At the rev-vdW-DF2 level, a sheet of CrPI in R3m (3 layers) shows a cleavage energy of 0.44 J/m2. According to TPSS, a freestanding sheet of bulk Janus 3R-MoSSe (thickness of 4 layers) (remark: doubtful) has a vacuum work function of 3.69 eV. At the HSEsol level, Pb_Ga (site 1 of 2) in gallium aluminum nitride GaAlN₂ in P3m1, No. 156 (1 in every 8 substituted) shows a calculated largest gap near EF of 1.832 eV and a calculated occupied-unoccupied gap of 0.000 eV. According to DFT (r2SCAN), La₃GdPt₄Bi₄ intermetallic in P4̄3m, No. 215 has a net magnetization of 0.59 μB per atom. At the DFT (LDA) level, a freestanding sheet of PbSe₂SnTe in R3m, No. 160 (1 ML) (remark: doubtful: it includes the strain energy of another functional's geometry) shows a ΔEf of -0.18 eV per atom. According to DFT (LDA), a (001)-oriented surface of strontium fluoride SrF₂ in Pnma, No. 62 (d_slab = 7.4 Å) has an E_surf of 0.85 J/m2. In experiments on SrF2 (fluorite, Fm-3m), the surface energy is 0.42 J/m² (controlled cleavage). At the DFT-PBE level, V_Zr× in zirconium tantalum carbide ZrTa₂C₃ in Pmmn, No. 59 (24-atom simulation cell) shows an average displacement of first-nearest-neighbor atoms away from the defect site of 0.056 Å and a largest displacement of a host atom of 0.132 Å. According to DFT-PBEsol, V_C× (site 1 of 2) in tin carbide SnC in P6₃mc, No. 186 (tin-rich, 32 atoms/cell) has a ΔEf of 1.89 eV. According to DFT-PBE, Hg substituting for Al in InAlS3 in R-3 (1 in 6) has a cell length a of 6.401 Å, a c lattice constant of 17.43 Å, a ⟨dNN⟩ (dopant site, 6-fold coordination) of 2.665 Å and a relative change in volume per atom of 2.662 %. At the HSE06@PBE level, PbSnS2 in Pmc21 shows a calculated smallest valence-to-conduction band gap at the same k-point of 1.657 eV. At the DFT-PBEsol level, the (010) surface of ZrTiSi2 in P21/m (3.7 Å film) shows a density of electronic states g(E) within roughly 0.2 eV on either side of the Fermi level of 0.750 states/eV per atom. According to HSE06@PBE, a freestanding sheet of S₃Sb₂ in C2/m, No. 12 (thickness of 2 layers) has an electron affinity (EA) of 4.57 eV. According to DFT-PBEsol, a (101)-oriented surface of ruthenium nickel silicide RuNiSi₄ in P4/mmm, No. 123 (d_slab = 6.3 Å) has an average nearest-neighbor distance of 2.312 Å, a film thickness measured between the outermost atomic centers of 4.487 Å and a shortest interatomic distance of 2.256 Å. At the PET-OMat-S (machine-learned potential) level, a (101̄0)-oriented surface of tantalum nitride TaN in P6₃/mmc, No. 194 (d_slab = 10.1 Å) shows an E_surf of 1.41 J/m2. According to optB88-vdW, the hafnium titanium oxide HfTi₃O₈ in I4̄2m, No. 121 has a ΔEf of -3.48 eV per atom. At the DFT-PBEsol level, V_O× in tungsten oxide WO₃ in Pm3̄m, No. 221 (oxygen-rich, 32 atoms/cell) shows a ΔEf of 3.53 eV.